First-principles data

When an inhibitor layer of aniline (bound by aniline + OH* → C6H6N* + H2O) on amorphous HfO₂ surface bearing 6.7 OH groups per nm² (1.19 nm² cell, 0.8 molecules per nm²) is calculated with r²SCAN+rVV10 (remark: one patch of a glass that a learned potential made), the average N-Hf bond length to the surface is 2.11 angstrom, the average Bader charge on each molecule's largest adsorbed fragment is -0.66 e and the Δμ_z of the cell relative to the uninhibited surface, with z along the outward normal and positive meaning positive end outward is -0.05 e Å.